Q: What does PBEsol+DMFT give for tetragonal Sc3NbCo4 (space group #123)?
A: The largest instantaneous moment of a d shell is 1.762 μB.

Task: estimate the PBEsol+DMFT result for rhombohedral Fe5CoNi (space group #160) (+4.5% (10-10) biaxial strain).
Answer: largest instantaneous moment of a d shell 2.252 μB and mass enhancement of the quasiparticles 2.865

Task: estimate the PBEsol+DMFT result for Rb3RhO4 (space group I4/mmm) (-2% uniaxial strain along [100]).
Answer: largest instantaneous moment of a d shell 1.436 μB